{"compound": "reaction Ru(Me-amd)2(CO)2* → Ru(Me-amd)(CO)2* + Me-amd* on Ru(10-15) precovered with 5.9 CO per nm²", "system": "1.69 nm² cell, Me-amd: N,N'-dimethylacetamidinate", "method": "rev-vdW-DF2", "Ru-N distance in the transition state (breaking bond) [Å]": 2.67, "magnitude of the transition state's imaginary frequency (rigid slab) [cm-1]": 66, "net Bader charge on the adsorbate in the transition state [e]": -0.58, "zero-point correction to the forward barrier [eV]": 0.00}